First-principles data

an O vacancy in amorphous In-Ga oxide (In:Ga = 3:1), 180-atom sample no. 6 | HSE06 + transition-state theory with r2SCAN prefactors (remark: a learned potential made the glass; not checked against measurements; corrected for the glass's own relaxation) | log10 D (cm²/s) at 300 °C, EF at the CBM, with trapping in charge state 0 -12.0
an O vacancy in amorphous InGaZnO4, 168-atom sample no. 1 | r2SCAN + transition-state theory (remark: a learned potential made the glass; not checked against measurements) | log10 D (cm²/s) at 100 °C, EF at the CBM, with trapping in charge state 0 -22.7 | log10 D (cm²/s) at 200 °C, EF at the CBM, with trapping in charge state 0 -18.2 | log10 D (cm²/s) at 300 °C, EF at the CBM, with trapping in charge state 0 -15.3 | log10 D (cm²/s) at 400 °C, EF at the CBM, with trapping in charge state 0 -13.3
O-vacancy defect in a-In-Ga-Zn-O of metal composition In:Ga:Zn = 1:2:1 (atomic), 171-atom supercell, sample 8 | HISS + transition-state theory with r2SCAN prefactors (remark: a learned potential made the glass; not checked against measurements; corrected for the glass's own relaxation) | log10 D (cm²/s) at 100 °C, EF at the CBM, with trapping in charge state 0 -32.4 | log10 D (cm²/s) at 200 °C, EF at the CBM, with trapping in charge state 0 -25.7 | log10 D (cm²/s) at 300 °C, EF at the CBM, with trapping in charge state 0 -21.3 | log10 D (cm²/s) at 400 °C, EF at the CBM, with trapping in charge state 0 -18.3
amorphous indium gallium zinc oxide (In:Ga:Zn = 1:3:2 in atomic ratio) with interstitial hydrogen, 168-atom supercell, sample 6 | HSE06 + transition-state theory with r2SCAN prefactors (remark: a learned potential made the glass; the activation energy is too high, to judge by measurements) | log10 of the defect diffusion coefficient in cm²/s for charge state +1 at 100 °C -16.3 | log10 of the defect diffusion coefficient in cm²/s for charge state +1 at 200 °C -12.9 | log10 of the defect diffusion coefficient in cm²/s for charge state +1 at 300 °C -10.7 | log10 of the defect diffusion coefficient in cm²/s for charge state +1 at 400 °C -9.2
V_O defect in amorphous In-Ga oxide, In/Ga = 1/1, 180-atom supercell, sample 5 | HSE06 (relaxed in HSE06) + transition-state theory with r2SCAN prefactors (remark: a learned potential made the glass; not checked against measurements) | log10 D (cm²/s) at 100 °C, EF at the CBM, with trapping in charge state 0 -14.5 | log10 D (cm²/s) at 200 °C, EF at the CBM, with trapping in charge state 0 -11.9 | log10 D (cm²/s) at 300 °C, EF at the CBM, with trapping in charge state 0 -10.1 | log10 D (cm²/s) at 400 °C, EF at the CBM, with trapping in charge state 0 -8.9
V_O defect in amorphous Ga-Zn oxide, Ga/Zn = 1/1, 162-atom supercell, sample 3 | HSE06 (relaxed in HSE06) + transition-state theory with r2SCAN prefactors (remark: a learned potential made the glass; not checked against measurements) | log10 of the defect diffusion coefficient in cm²/s for charge state +2 at 100 °C -21.3 | log10 of the defect diffusion coefficient in cm²/s for charge state +2 at 200 °C -16.7 | log10 of the defect diffusion coefficient in cm²/s for charge state +2 at 300 °C -13.8 | log10 of the defect diffusion coefficient in cm²/s for charge state +2 at 400 °C -11.7
V_O defect in amorphous In-Zn oxide, In/Zn = 5/1, 174-atom supercell, sample 1 | DD-PBE0 + transition-state theory with r2SCAN prefactors (remark: a learned potential made the glass; not checked against measurements) | log10 D (cm²/s) at 100 °C, EF at the CBM, with trapping in charge state 0 -18.2 | log10 D (cm²/s) at 200 °C, EF at the CBM, with trapping in charge state 0 -14.7 | log10 D (cm²/s) at 300 °C, EF at the CBM, with trapping in charge state 0 -12.4 | log10 D (cm²/s) at 400 °C, EF at the CBM, with trapping in charge state 0 -10.9